HgZn3Te4 [P6_3mc, #186] | DFT (PBE) (remark: doubtful: it includes the strain energy of another functional's geometry) | ΔHf: -0.36 eV/atom